{"formula": "Pt3Ta(001) slab", "sg": "P21/m, #11", "case": "slab: large", "xc": "the study of adsorption in BEEF-vdW (on RPBE's structures)", "standard deviation of the carbon adsorption energy over the BEEF-vdW ensemble [eV]": 0.28, "standard deviation of the oxygen adsorption energy over the BEEF-vdW ensemble [eV]": 0.16, "σ_BEEF-vdW(ΔE_ads(C) − ΔE_ads(O)) [eV]": 0.39}
{"formula": "Al3CuO6", "sg": "R3, #146", "xc": "r2SCAN", "cell volume per atom [Å^3/atom]": 8.7}
{"formula": "B2 GaRu", "xc": "r2SCAN", "volumetric mass density [g/cc]": 10.52, "atomisation energy per atom [eV/atom]": 4.89, "Fermi-level density of states [per eV per atom]": 0.877}
{"formula": "Al2GaSi2As3", "sg": "Pmn21, #31", "xc": "r2SCAN", "magnetic moment per atom [μ_B/atom]": 0.00}
{"formula": "Ta9Zr4C11", "sg": "P-1, #2", "xc": "r2SCAN", "shear modulus G [GPa]": 174, "Young's modulus [GPa]": 425}
{"formula": "SnInI3", "sg": "R-3, #148", "xc": "HSE06+D3", "calculated direct band gap [eV]": 1.60, "volumetric mass density [g/cc]": 4.84}
{"formula": "VTi2GaO8(001) slab", "sg": "Cmce, #64", "case": "against: water", "xc": "r²SCAN+rVV10", "semilocal IP [eV]": 7.61, "semilocal EA [eV]": 6.24}
{"formula": "PtAg2S", "sg": "Cmcm", "xc": "r2SCAN", "volumetric mass density [g/cc]": 10.46, "energy above the convex hull of competing phases [meV per atom]": 119, "atomisation energy per atom [eV/atom]": 3.75, "Fermi-level density of states [per eV per atom]": 0.13}
{"formula": "Zr2S", "sg": "Pnma", "xc": "r²SCAN+rVV10", "B0 [GPa]": 139}
{"formula": "R-Nb2O5", "xc": "HSE06", "calculated direct band gap [eV]": 4.43, "expt.": "Nb2O5 (orthorhombic, Pbam): band gap 3.5 eV"}
{"formula": "diamond cubic Si", "xc": "r²SCAN+rVV10", "calculated band gap Eg [eV]": 0.73, "expt.": "band gap 1.1 eV (diamond structure, 0 K)"}
{"formula": "Nb2Na3O4", "sg": "P-3m1, #164", "xc": "r²SCAN+rVV10", "formation energy per atom [eV/atom]": -2.15}
{"formula": "CoMg3O4", "sg": "Pm-3m, #221", "case": "start: r²SCAN", "xc": "spin-polarised G₀W₀@r²SCAN (with r²SCAN+U's spin-orbit coupling added)", "fundamental gap from one-shot GW on top of r2SCAN with SOC included [eV]": 3.52, "CBM spin splitting (G0W0+SOC, r²SCAN starting point) [eV]": 0.00, "position of the lowest empty d state relative to the CBM from r²SCAN-based G₀W₀ with spin-orbit coupling [eV]": 0.00}
{"formula": "Pt2Ti2N", "sg": "P-3m1, #164", "xc": "r2SCAN", "cell volume per atom [Å^3/atom]": 13.2}
{"formula": "AgSb2Se6(2-1-11) slab", "sg": "P-31m, #162", "xc": "r²SCAN+rVV10", "E_surf [J m⁻²]": 0.32}
{"formula": "GeV2O4(OH)2", "sg": "Pnma", "xc": "r2SCAN", "formation energy per atom [eV/atom]": -1.99}